{"compound": "reaction Ru(cymene)(chd)* → Ru(cyclo[CH2CHCHCHCHCH])(cymene)* + H* on Ru(0001) precovered with 10.1 H per nm²", "system": "1.59 nm² cell, chd: 1,3-cyclohexadiene, cymene: p-cymene", "method": "harmonic transition-state theory on RPBE//rev-vdW-DF2", "remark": "the search may have missed a lower arrangement of the layer; may be too fast, as any rise to the separated fragments isn't counted; the reactant is unbound in this method, so this means little", "decadic logarithm of the forward rate coefficient in s⁻¹ at 200 °C": 13.0, "decadic logarithm of the forward rate coefficient in s⁻¹ at 300 °C": 13.1, "decadic logarithm of the forward rate coefficient in s⁻¹ at 400 °C": 13.1}
{"compound": "loss of one N atom from adsorbed HCN to the Ni/Si-terminated NiSi(111) surface, leaving CH* and N*", "method": "harmonic transition-state theory on optB88-vdW//rev-vdW-DF2", "remark": "the same calculation in rev-vdW-DF2 missed its lab check on barriers", "decadic logarithm of the forward rate coefficient in s⁻¹ at 200 °C": -1.1, "decadic logarithm of the forward rate coefficient in s⁻¹ at 300 °C": 1.4, "decadic logarithm of the forward rate coefficient in s⁻¹ at 400 °C": 3.2, "log10 of the reverse reaction rate per site in s⁻¹ at unit coverages and 300 °C": 0.5, "common logarithm of the reaction probability per molecule striking the surface from the gas at 300 °C": 0.0}
{"compound": "surface reaction CCHC(C)O(ads) + O(ads) → CCC(C)O(ads) + OH(ads) on Mo(110)", "method": "harmonic transition-state theory on RPBE//rev-vdW-DF2", "lg(k_f/s⁻¹) at 200 °C, site-normalised, unit coverages": -10.0, "lg(k_f/s⁻¹) at 300 °C, site-normalised, unit coverages": -6.0, "lg(k_f/s⁻¹) at 400 °C, site-normalised, unit coverages": -3.1, "log10 of the reverse reaction rate per site in s⁻¹ at unit coverages and 300 °C": 5.7}
{"compound": "elementary step Ta(NH)F₂* → TaNF₂* + H* on the N-terminated (101̄1) surface of ε-phase TaN", "method": "harmonic transition-state theory on rev-vdW-DF2", "remark": "this method missed its lab check on barriers", "decadic logarithm of the forward rate coefficient in s⁻¹ at 200 °C": 5.7, "decadic logarithm of the forward rate coefficient in s⁻¹ at 300 °C": 7.0, "decadic logarithm of the forward rate coefficient in s⁻¹ at 400 °C": 7.9, "log10 of the reverse reaction rate per site in s⁻¹ at unit coverages and 300 °C": -1.1}
{"compound": "CHCN* → CH* + CN* on N/Ti-terminated TiN(100)", "method": "harmonic transition-state theory on rev-vdW-DF2", "remark": "this method missed its lab check on barriers", "decadic logarithm of the forward rate coefficient in s⁻¹ at 200 °C": -8.7, "decadic logarithm of the forward rate coefficient in s⁻¹ at 300 °C": -4.9, "decadic logarithm of the forward rate coefficient in s⁻¹ at 400 °C": -2.1, "log10 of the reverse reaction rate per site in s⁻¹ at unit coverages and 300 °C": 4.6}
{"compound": "MoO₂(NH)Br₂(ad) → MoO₂(NH)Br(ad) + Br(ad) on β-Mo₂N(001) (Mo/N-terminated)", "method": "harmonic transition-state theory on r2SCAN+rVV10//rev-vdW-DF2", "remark": "the same calculation in rev-vdW-DF2 missed its lab check on barriers", "decadic logarithm of the forward rate coefficient in s⁻¹ at 200 °C": 12.6, "decadic logarithm of the forward rate coefficient in s⁻¹ at 300 °C": 12.7, "decadic logarithm of the forward rate coefficient in s⁻¹ at 400 °C": 12.7}
{"compound": "transfer of one CH₃CH(CH₂)CH₃ group from adsorbed Al(CH₃CH(CH₂)CH₃)2(acac) to the Al/Sc-terminated Al₃Sc(111) surface to leave adsorbed Al(CH₃CH(CH₂)CH₃)(acac)", "system": "acac: acetylacetonate", "method": "harmonic transition-state theory on RPBE//rev-vdW-DF2", "remark": "the reactant is unbound in this method, so this means little", "decadic logarithm of the forward rate coefficient in s⁻¹ at 200 °C": 0.1, "decadic logarithm of the forward rate coefficient in s⁻¹ at 300 °C": 2.4, "decadic logarithm of the forward rate coefficient in s⁻¹ at 400 °C": 4.0}
{"compound": "reaction Cu(iPr-amd)* → Cu* + iPr-amd* on Al-terminated θ-CuAl2(001) precovered with 15.9 Al per nm²", "system": "1.83 nm² cell, iPr-amd: N,N'-diisopropylacetamidinate", "method": "harmonic transition-state theory on optB88-vdW//rev-vdW-DF2", "remark": "the same calculation in rev-vdW-DF2 missed its lab check on clean surfaces' barriers; the barrier may be too high, as the path starts above the reactants' lowest state; the saddle has no imaginary mode on a rigid slab; may be too fast, as any rise to the separated fragments isn't counted", "decadic logarithm of the forward rate coefficient in s⁻¹ at 200 °C": 9.6, "decadic logarithm of the forward rate coefficient in s⁻¹ at 300 °C": 10.2, "decadic logarithm of the forward rate coefficient in s⁻¹ at 400 °C": 10.7, "common logarithm of the reaction probability per molecule striking the surface from the gas at 300 °C": 0.0}
{"compound": "the reaction N2H4* → 2 NH2* on Ir(111) precovered with 1.2 (MeCp) per nm²", "system": "1.61 nm² cell", "method": "harmonic transition-state theory on optB88-vdW//rev-vdW-DF2", "remark": "the same calculation in rev-vdW-DF2 missed its lab check on clean surfaces' barriers", "decadic logarithm of the forward rate coefficient in s⁻¹ at 200 °C": 9.6, "decadic logarithm of the forward rate coefficient in s⁻¹ at 300 °C": 10.0, "decadic logarithm of the forward rate coefficient in s⁻¹ at 400 °C": 10.3, "log10 of the reverse reaction rate per site in s⁻¹ at unit coverages and 300 °C": 1.3}
{"compound": "cyclo[C(CHCH₂)CCCHCH](ads) → cyclo[C(CHCH)CCCHCH](ads) + H(ads) over Si-terminated NiSi₂ (111)", "method": "harmonic transition-state theory on rev-vdW-DF2", "remark": "this method missed its lab check on barriers", "decadic logarithm of the forward rate coefficient in s⁻¹ at 200 °C": 2.1, "decadic logarithm of the forward rate coefficient in s⁻¹ at 300 °C": 4.2, "decadic logarithm of the forward rate coefficient in s⁻¹ at 400 °C": 5.6, "log10 of the reverse reaction rate per site in s⁻¹ at unit coverages and 300 °C": 4.8}
{"compound": "loss of one Br atom from adsorbed SiBr₂CH₃ to the surface, forming SiBrCH₃* and Br*, on Si-terminated TaSi₂(101̄2)", "method": "harmonic transition-state theory on rev-vdW-DF2", "remark": "this method missed its lab check on barriers", "decadic logarithm of the forward rate coefficient in s⁻¹ at 200 °C": 11.7, "decadic logarithm of the forward rate coefficient in s⁻¹ at 300 °C": 11.8, "decadic logarithm of the forward rate coefficient in s⁻¹ at 400 °C": 11.9, "log10 of the reverse reaction rate per site in s⁻¹ at unit coverages and 300 °C": 8.9}
{"compound": "surface step SiCl₂I₂(ads) → SiClI₂(ads) + Cl(ads) on CsCl-structured RuSi(110) with mixed Ru/Si termination", "method": "harmonic transition-state theory on RPBE//rev-vdW-DF2", "remark": "the path may rise further; it probably has a faster way to split; only an estimate, as no saddle converged; further bonds break past the saddle; the reactant is unbound in this method, so this means little", "decadic logarithm of the forward rate coefficient in s⁻¹ at 200 °C": 10.6, "decadic logarithm of the forward rate coefficient in s⁻¹ at 300 °C": 10.9, "decadic logarithm of the forward rate coefficient in s⁻¹ at 400 °C": 11.0}